harmonic transition-state theory on rev-vdW-DF2 predicts that the reaction Ru(cymene)(chd)* + O* → Ru(cyclo[C(CH(CH2)(CH3))CHCHC(CH3)CHCH])(chd)* + OH* on Ru(10-15) precovered with 5.9 O per nm² (1.69 nm² cell, chd: 1,3-cyclohexadiene, cymene: p-cymene) (remark: this method missed its lab check on clean surfaces' barriers; the layer rearranges into a higher form than its reference, and a lower one may exist; an adsorbed state may be short-lived; it may split as it lands; the search may have missed a lower arrangement of the layer; may be too fast, as any rise to the separated fragments isn't counted) has a log10(k_f/s⁻¹) at 200 °C, per site at unit coverages of -0.5, a log10(k_f/s⁻¹) at 300 °C, per site at unit coverages of 1.7 and a log10(k_f/s⁻¹) at 400 °C, per site at unit coverages of 3.2. harmonic transition-state theory on rev-vdW-DF2 gives *CH3CO → *CH2CO + *H over Mo(110) (remark: this method missed its lab check on barriers) a log10 of the forward rate coefficient in s⁻¹ at 200 °C of 9.1, a log10 of the forward rate coefficient in s⁻¹ at 300 °C of 9.6, a log10 of the forward rate coefficient in s⁻¹ at 400 °C of 10.0 and a log10(k_rev/s⁻¹) at 300 °C, per site at unit coverages of 7.3. harmonic transition-state theory on rev-vdW-DF2 predicts that the reaction Rh(acac)(cod)* → Rh(cod)* + acac* on Rh(211) (acac: acetylacetonate, cod: 1,5-cyclooctadiene) (remark: this method missed its lab check on barriers; DFT didn't follow the whole path) has a log10 of the forward rate coefficient in s⁻¹ at 200 °C of 10.3, a log10 of the forward rate coefficient in s⁻¹ at 300 °C of 10.8, a log10 of the forward rate coefficient in s⁻¹ at 400 °C of 11.2, a log10(k_rev/s⁻¹) at 300 °C, per site at unit coverages of -2.6 and a base-10 logarithm of the reactive sticking coefficient at 300 °C of 0.0.